optB88-vdW//rev-vdW-DF2 predicts that BC on Si-terminated Mo3Si(110) (remark: the same calculation in rev-vdW-DF2 missed its lab check) has a formation energy taking BH3(g), CH4(g) and H2(g) as reference states of 0.86 eV.
rev-vdW-DF2 gives one Cs atom on free-standing pristine monolayer 1H-NbS2 (where it lands) a Bader partial charge of cesium of 0.88 e, a local magnetic moment on the Cs atom from Hirshfeld partitioning of 0.00 μ_B, a total magnetisation of 0 μ_B and a nearest-neighbour Cs–S distance of 3.35 Å.
HSE06 (partly with r²SCAN force constants) + T-matrix and Boltzmann transport gives tin replacing zirconium in monoclinic ZrO2 (space group P21/c) (with 1 × 10²⁰ cm⁻³ of charge-neutral defects) (remark: the same calculation in r2SCAN missed its lab check; the host's anharmonic force constants fit less well than usual) a mean phonon-defect scattering rate at 1.5 THz (mass perturbation only) of 0.048 ns⁻¹, a mean phonon-defect scattering rate at 2 THz (mass perturbation only) of 0.17 ns⁻¹, a mean phonon-defect scattering rate at 3 THz (mass perturbation only) of 1.6 ns⁻¹, a mean phonon-defect scattering rate at 4 THz (mass perturbation only) of 6.3 ns⁻¹, a mean phonon-defect scattering rate at 6 THz (mass perturbation only) of 7.6 ns⁻¹ and a mean phonon-defect scattering rate at 8 THz (mass perturbation only) of 6.4 ns⁻¹.
B2GP-PLYP-D3(BJ)//ωB97X-D3(BJ) predicts that the gas-phase dissociative electron attachment e⁻ + SiF(OMe)3 → Si(OMe)3⁻ + F (remark: not checked against measurements) has a 0 K thermochemical limit for the reaction of 5.71 eV.
HSE06//r²SCAN+rVV10 gives the removal of one surface atom as H2O(g) on initially bare amorphous InGaZnO4, after adsorbing 12.0 H per nm² (1.16 nm² cell) (remark: not checked against measurements; a rebuilt layer, which a real surface needn't reach; an upper bound; one patch of a glass that a learned potential made) a removal energy at the easiest site found, with any ligands taken from the surface of 1.02 eV.
HSE06 on r²SCAN+rVV10 geometries gives wurtzite AlN containing 41.7 at.% scandium relative to total cations ((0001)-oriented film at -2% biaxial strain, single Al28Sc20N48 special quasirandom structure, lowest unconstrained polarization-switching path found for 48 formula units) (remark: not checked against measurements) a ferroelectric switching barrier of 64.5 meV per formula unit.
transition-state theory on r²SCAN+rVV10 gives the reaction Si-N + H2O → Si-OH + H-N of one molecule with one Si-N bond in Hf2Si2O5N2 (amorphous) (at one 1.78 Å bond picked for a low transition state and for a low product, with the attacked Si bonded to 3 O and 1 N, and the leaving N to 3 Si at angles of 116° and 120° to the bond) (remark: not checked against measurements; a learned potential made the glass; may be several orders of magnitude too high; the search is unsure in glasses with a metal; rough, as the saddle's unstable mode wasn't resolved; no tunnelling or back reaction) a log10 of the rate constant in s⁻¹ from the pre-reaction complex at 25 °C of 11.0 and a base-10 logarithm of the per-bond reaction rate in s⁻¹ under equilibrium with the gas phase (p = 1 bar, T = 25 °C) of 9.1.
r²SCAN ΔSCF on r²SCAN+rVV10 geometries gives a Cl atom (bonded to Hf of the surface; accepting an H bond from O) of reacted ZrCl4 (split into Cl3Zr (on Hf and O) and Cl (on Hf)) on hydroxylated monoclinic HfO2(-111), with 2.3 terminal OH and 2.3 bridging OH per nm² (coverage 0.76 per nm²) (remark: not checked against measurements; other products may be lower) a Cl 2p3/2 core-level shift with respect to Zr-bound Cl in gaseous ZrCl4 of -3.41 eV, an initial-state Cl 2p3/2 chemical shift referenced to Zr-bonded Cl in the free ZrCl4 molecule of -2.24 eV and a core-hole screening part of the Cl 2p3/2 CLS relative to Cl bonded to Zr in an isolated ZrCl4 molecule of -1.17 eV.